compound, space group, case, method, remark, result
MgZrIrRh, "F-43m, No. 216", using the MgTiIrRh cell parameters, hybrid DFT (HSE06), -, calculated Eg 0.00 eV
Pb₃FeNb₂O₉, "P-3m1, No. 164", -, DFT-PBEsol, -, ΔHf -1.88 eV per atom
HfPdNiGa, "F-43m, No. 216", -, vdW-DF2, without LO-TO splitting, highest-frequency Γ mode without LO–TO splitting 138 1/cm
MoRu₅, "P-62m, No. 189", -, DFT (r2SCAN), without LO-TO splitting, highest-frequency Γ mode without LO–TO splitting 239 1/cm
BeCdZn₂Se₄, "R3m, No. 160", -, r²SCAN+D3(BJ)-ATM, doubtful: it includes the strain energy of another functional's geometry, ΔHf -0.77 eV per atom
Ti₂SiGeTe₂, "P-4m2, No. 115", -, hybrid DFT (HSE06), doubtful: it includes the strain energy of another functional's geometry, ΔH_mix relative to TiGeTe (P4/nmm) and TiSiTe (P4/nmm) 9.600 meV atom⁻¹
Hg2SnGeAs4, I-42m, -, DFT (r2SCAN), -, ρ_calc 6.862 g/cm^3; mean nearest-neighbor separation 2.539 angstrom; unit-cell parameter a 5.927 angstrom; unit-cell edge length c 12.29 angstrom; average distance from Hg to its 4 nearest neighbors 2.628 angstrom
Sr₂Al₂O₅, "C2/m, No. 12", -, DFT-PBEsol, -, Debye temperature from elastic constants 548.4 K
Ca₂Rh₃In, "R-3m, No. 166", -, PET-OMat-S (machine-learned potential), without LO-TO splitting, highest-frequency Γ mode without LO–TO splitting 250 1/cm
sodium disulfide, "R3m, No. 160", -, M06-2X, -, calculated Eg 4.51 eV
Ti₃NbAl₂, "P-3m1, No. 164", -, r²SCAN+SOC, -, calculated Eg 0.00 eV
Nb₂BAs, "P6₃/mmc, No. 194", -, MS-PBEl, -, electronic density of states near the Fermi level (within about 0.2 eV) 0.288 states/eV per atom
PbCd₃TeSSe₂, "Cm, No. 8", -, hybrid DFT (HSE06), -, calculated Eg 1.98 eV
NbPt₂, "Immm, No. 71", -, DFT-PBEsol, -, electronic density of states near the Fermi level (within about 0.4 eV) 0.562 states/eV per atom
Ta₂Co, "I4/mcm, No. 140", -, vdW-DF-C09, -, electronic density of states near the Fermi level (within about 0.4 eV) 0.929 states/eV per atom
cubic dizirconium carbide, -, -, DFT (r2SCAN), -, electronic density of states near the Fermi level (within about 0.4 eV) 0.397 states/eV per atom